First-principles data

Compound  Space group  System  Method  Result
Ti2CoAl3  P4mm  -  PBE  electronic density of states near the Fermi level (within about 0.2 eV) 0.810 states/eV per atom
HfTi3  P4/mmm  (110) face, 4.2 Å film  PBE  electronic density of states near the Fermi level (within about 0.2 eV) 1.432 states/eV per atom
B20 NiSi  -  (001) face, 9.0 Å film  WC  electronic density of states near the Fermi level (within about 0.2 eV) 0.336 states/eV per atom
WMoN2  P3m1  -  PBE  electronic density of states near the Fermi level (within about 0.2 eV) 0.326 states/eV per atom
CoPdNi  P3m1  (11-20) face, 3.9 Å film  revPBE  electronic density of states near the Fermi level (within about 0.2 eV) 1.354 states/eV per atom; spin polarisation near the Fermi level -74.67 %; largest atomic spin magnetic moment 2.063 μB
CuAlTe2  R-3m  -  PBE  electronic density of states near the Fermi level (within about 0.2 eV) 0.467 states/eV per atom; Fermi velocity averaged over the Fermi surface 5.644 10⁵ m/s
MgInAl2Si2  Pmn21  (100) face, 7.9 Å film  PBE  electronic density of states near the Fermi level (within about 0.2 eV) 0.417 states/eV per atom
Re2Cr  P-3m1  -  PBE  electronic density of states near the Fermi level (within about 0.2 eV) 1.105 states/eV per atom
MgZr3  -  (111) film, about 10 Å thick, with Sc for the outermost Mg  PBEsol  electronic density of states near the Fermi level (within about 0.2 eV) 1.246 states/eV per atom
Ta2NbC3  C2/m  (100) face, 20.0 Å film  PW91  electronic density of states near the Fermi level (within about 0.2 eV) 0.271 states/eV per atom
HfZr2CN2  P-3m1  -  LDA  electronic density of states near the Fermi level (within about 0.2 eV) 0.285 states/eV per atom
Ta2Mo2CN  I-4m2  (100) face, 6.5 Å film  r²SCAN  electronic density of states near the Fermi level (within about 0.2 eV) 0.686 states/eV per atom